We ran r2SCAN on CuAl$_2$ in I4/mcm (C16 phase, under uniaxial tensile stress along [110]) and found that its transverse strain (perpendicular to the load and to [001], at 1% tensile strain) is -0.2 % and its transverse strain (perpendicular to the load and to [001], at 2.5% tensile strain) is -0.6 %.
We ran r2SCAN on an O-site vacancy neighboring Y at the Zr position in HfZrO$_4$ in Pc (1Hf+2Zr-coordinated O site (mean 2.11 Å), net spin polarization 1 μB in the +2 charge state and 0 μB in the +1 charge state) (remark: one charge would lose its carrier to a band; from an extrapolated curve; such values missed their lab check) and found that its relaxation energy (charge +2, from the geometry of charge +1) is 0.88 eV and its Huang Rhys factor (charge +2, from the geometry of charge +1) is 30.
When the reaction Ga(CH3)3(g) → Ga(CH3)2* + CH3* (dissociative adsorption; Ga(CH3)2 goes to the N atom and CH3 to the Ga atom) at two bonded surface atoms (bare Ga and bare N) on GaN (10$\bar{1}$0) (clean, 1 Sc in nearest like top-layer site not bonded to reaction site) (1.32 nm² simulation cell) is calculated with ωB97M-V//r2SCAN+rVV10 (remark: not checked against measurements), the adsorption energy before reaction (negative if bound) is -2.12 eV and the reaction energy (from the separated reactants to the product) is -2.66 eV.
We ran PBEsol on Mn4 cluster adsorbed on clean RuAl(110) (without surface reaction) (remark: the same calculation in r2SCAN+rVV10 missed its lab check; a larger cell may hold a lower, longer shape) and found that its energy of the heaped or upright form less the flat-lying form is 1.81 eV.
We ran HSE06 on a Si vacancy near the interface of SiO2 on Si0.75Ge0.25(110) strained to Si (6.7 Å into the Si0.75Ge0.25 from interface 1, at a site bonded to 2 Ge + 2 Si) (remark: one site in one model; this method missed its lab check) and found that its isotropic Si-29 hyperfine coupling of the atom with the most spin (charge state -3) is -382.9 MHz.
When SiH$_2$I on Si-terminated CoSi$_2$(111) with 0.7 iPr-DAD nm⁻² preadsorbed (1.49 nm² cell, iPr-dad: 1,4-diisopropyl-1,4-diazabutadiene) is calculated with RPBE//rev-vdW-DF2 (remark: the same calculation in rev-vdW-DF2 missed its lab check on clean surfaces), the formation energy (against SiH4(g), HI(g) and H2(g)) is -1.15 eV.
We ran PW6B95-D3(BJ)//ωB97X-D3(BJ) on the pre-reaction complex for the gas-phase abstraction reaction CoH(PF$_3$)$_4$ + Cl → Co(PF$_3$)$_4$ + HCl (multiplicity = 2) (remark: not checked against measurements) and found that its enthalpy at 298 K relative to the separated reactants is -171.4 kJ/mol.
When Be at the C position in 4H-SiC in P6$_3$mc (4H polytype, charge -1, spin 1/2, on the quasi-cubic site of C, about Cs symmetry, nucleus: Si with 4 C at 1.86 to 1.90 Å, 4.81 Å from the atom with the most spin, mean of 2 alike) is calculated with HSE06 (remark: the isotropic part lacks core polarization), the isotropic ²⁹Si hyperfine coupling a is -7.57 MHz and the axial ²⁹Si hyperfine coupling b (A∥ = a + 2b) is -1.01 MHz.
When an O atom (bonded to 3 Ga; 2.86 Å from the defect) at interstitial H (charge -1; as a hydroxyl; nearest metals Ga at 2.3 Å, Zn at 2.6 Å, In at 2.7 Å, Ga at 2.8 Å and In at 2.8 Å) in amorphous 3:1:2 indium-gallium-zinc oxide is calculated with r2SCAN (remark: not checked against measurements; a learned potential made the glass; it may ionize in a larger cell; metals trap two of the electrons, and in HSE06 such forms are almost never as stable as charge +1; without the cell's charged background, about 0.2 eV higher per unit of positive charge; with the core hole its sign may differ), the initial-state O 1s binding-energy shift (relative to its element's mean in the defect-free film) is 0.80 eV and the initial-state O 1s binding-energy shift (relative to the same atom without the defect) is -0.13 eV.
We ran r2SCAN on HSE06 geometries on Hg at the Hf position in monoclinic HfO$_2$ (charge -3, spin 1/2, about C1 symmetry, nucleus: Hf with 7 O at 2.06 to 2.21 Å, 3.89 Å from the atom with the most spin) (remark: this charge is never the stable one; the isotropic part lacks core polarization) and found that its isotropic ¹⁷⁷Hf hyperfine coupling a is 5.25 MHz and its axial ¹⁷⁷Hf hyperfine coupling b (A∥ = a + 2b) is 0.64 MHz.
We ran rev-vdW-DF2 on a single Hf adatom on bare β-Mo2N(001) and found that its distance to the nearest N atom (at its lowest site) is 2.01 Å, its height above the clean surface's outermost atom (at its lowest site) is 1.62 Å, its Bader charge (at its lowest site) is 0.79 e and its magnitude of its Hirshfeld spin moment (at its lowest site) is 0.00 μB.
We ran r2SCAN on a Ga atom (bonded to 4 O; 2.38 Å from the defect) at interstitial H (charge -1; as H on metal; nearest metals In at 1.8 Å, In at 2.3 Å, Ga at 2.4 Å, Ga at 2.6 Å and Ga at 2.9 Å) in amorphous InGaO_x (In/Ga = 3/1) (remark: such values missed their lab check; a learned potential made the glass; it may ionize in a larger cell; usually not the lowest form at this charge; the sign means little, as η is near 1) and found that its quadrupole coupling C_Q of ⁷¹Ga is -11.9 MHz and its field-gradient asymmetry η is 0.99.
We ran LAK on r2SCAN geometries on an O atom (bonded to 2 In and 2 Zn; 3.96 Å from the defect) at two interstitial H from a split H2 (charge 0; as one H on metal and a hydroxyl; the metals nearest to either H are Zn at 1.6 Å, Ga at 2.4 Å, Zn at 2.5 Å, Ga at 2.6 Å and Zn at 2.7 Å) in amorphous InGaZnO4 of low density (5.53 g/cm³) (remark: such values missed their lab check; a learned potential made the glass) and found that its quadrupole coupling C_Q of ¹⁷O is 1.52 MHz.
When interstitial F neighboring Zr at the In position in bixbyite In$_2$O$_3$ (S = 1/2 center of charge +1 and roughly C1 symmetry, on the In site coordinated by 6 O at 2.19 Å on average) is calculated with DD-PBE0 on HSE06 geometries (remark: a lower, rearranged state exists), the net spin on all the F atoms is 0.07 electrons, the net spin on all the In atoms is -0.01 electrons, the net spin on all the O atoms is 0.96 electrons and the net spin on all the Zr atoms is -0.01 electrons.
We ran ωB97M-V//ωB97X-D3(BJ) on the BCl$_2$ + NiPr$_2$ dissociation channel of the isolated BCl$_2$(NiPr$_2$) molecule (remark: not checked against measurements) and found that its bond dissociation energy at 0 K is 5.30 eV.
When an O atom (bonded to 1 In, 2 Ga and 1 Zn; 2.52 Å from the defect) at interstitial H (charge -1; as H on metal; nearest metals Zn at 1.8 Å, In at 1.9 Å, Ga at 2.9 Å, Zn at 2.9 Å and In at 3.1 Å) in amorphous 1:4:1 indium-gallium-zinc oxide is calculated with r2SCAN (remark: such values missed their lab check; a learned potential made the glass; usually not the lowest form at this charge), the quadrupole coupling C_Q of ¹⁷O is 2.25 MHz and the field-gradient asymmetry η is 0.53.
We ran r2SCAN+rVV10 on Sn6 cluster on Pt(111) (most favorable stacked or standing-up configuration) (remark: the program warned about an electronic state) and found that its shortest Sn-Sn distance within the cluster is 2.94 Å, its shortest distance to a surface Pt atom is 2.55 Å, its net Bader charge on the cluster is 3.29 e, its net Hirshfeld spin moment on the cluster is 0.0 μB and its adhesion energy against the free cluster frozen in this shape (positive if bound) is 17.86 eV.
We ran r2SCAN on helium trapped by the nitrogen vacancy in TaN in P$\bar{6}$2m (helium with 3 Ta and 1 N in its coordination shell) and found that its Bader charge of He is -0.17 e and its Bader volume of He is 3.8 Å³.
We ran r2SCAN on near-interface oxygen vacancy in a-HfO$_2$/a-Al$_2$O$_3$ (mixed Al/Hf coordination (1 Al, 2 Hf), 0.1 Å inside a-Al$_2$O$_3$ from interface 1) (remark: one site in one model; a metastable level in HSE06; the glass itself may hold the carrier; the same calculation in HSE06 missed its lab check) and found that its transition level above valence band of amorphous HfO2 (0/-1) is 4.06 eV.
We ran PBEsol ΔSCF on r2SCAN+rVV10 geometries on an O atom (in O4Ru; bonded to Ru, and to 2 Ge of the surface) of reacted RuO4 (inserted into a surface bond) on (2×1)-reconstructed Ge(100) surface with each dimer atom capped by one Cl (adsorbed at an areal density of 0.78/nm²) (remark: its lab check passed, but had no case like this; other products may be lower) and found that its core-level O 1s binding energy (from the vacuum level of the adsorbate-free surface, calibrated to one measured line) is 537.10 eV.
When solute Be atoms in Ru$_2$Al$_3$ in I4/mmm (chemical potentials bounded by the elemental phases or spontaneous vacancy formation, competing compounds not considered) is calculated with RPBE on r2SCAN geometries (remark: the same calculation in r2SCAN missed its lab check), the equilibrium activation energy of diffusion by Ru vacancies, from its most stable site (Ru-rich) is 7.00 eV, the equilibrium activation energy of diffusion by Al vacancies, from its most stable site (Ru-rich) is 2.66 eV, the equilibrium activation energy of diffusion by Ru vacancies, from its most stable site (Al-rich) is 3.15 eV and the equilibrium activation energy of diffusion by Al vacancies, from its most stable site (Al-rich) is 4.41 eV.
We ran HSE06 on a Ga vacancy near the interface of SiO2 on the polar faces of Al0.25Ga0.75N (3.9 Å into the Al0.25Ga0.75N from interface 2, the N face, (000-1), of Al0.25Ga0.75N against SiO2, at a site bonded to 4 N, Fermi level at the VBM of Al0.25Ga0.75N, against α-Ga) (remark: one site in one model; the defect moves or rebonds away from this site; a hybrid's energy for a metal is a doubtful reference; not checked against measurements) and found that its formation energy (charge +2) is 4.90 eV.
When Pt on W's site in amorphous WSi2 (mean over sites) is calculated with r2SCAN (remark: a learned potential made the glass), the Bader charge of Pt is -1.47 e, the Bader volume of Pt is 20.3 Å³, the magnetic moment of Pt is 0 μB and the distance from Pt to its nearest atom is 2.40 Å.
When Ge at the Si position neighboring Ga at the Si position in low quartz (SiO$_2$) (defect charge 0, electron spin 1/2, point symmetry ~C1) is calculated with r2SCAN on HSE06 geometries (remark: HSE06, which gave the structure, may spread the hole too far), the net spin on all the Ga atoms is -0.01 electrons, the net spin on all the Ge atoms is -0.01 electrons, the net spin on all the O atoms is 1.02 electrons and the net spin on all the Si atoms is 0.00 electrons.